Crystal	Symmetry	Case	Theory	Result
Sc3Ag3Te2Se4	C2/m	+3.38% shear strain between [001] and [010]	HSEsol	computed bandgap 1.16 eV
carbon dioxide	P42/mnm	at a pressure of 1 GPa	HSE06	computed bandgap 8.46 eV
La3Y3P2As4	C2	-	SevenNet-0 (machine-learned potential)	V/N 26.6 Å3/atom
Mg6Te5Se	C2/m	ε_[010] = -3.6%, uniaxial	SevenNet-l3i5 (machine-learned potential)	V/N 25.3 Å3/atom